[r²SCAN+D4] Bi2Ca2CsRb [P4mm, No. 99]: calculated widest gap near the Fermi level = 1.457 eV, calculated gap between filled and empty levels = 1.457 eV
[HISS] Ru2Co3, (100) film, about 11 Å thick ({211} on the underlying cubic axes), with Cu for the outermost Ru: calculated band gap = 0.00 eV
[DFT (r2SCAN)] CdZn4S2Se3 [R3m], (11-20) surface, 4.0 Å film: ionization energy = 6.15 eV
[hybrid DFT (HSE06)] Ag3PdSr2Zn4 [P-4m2, No. 115], Hg replacing Zn (Hg_{Zn}) (site 1 of 3), 12.5% Hg: density of states within about 0.4 eV of the Fermi level = 0.387 states/eV per atom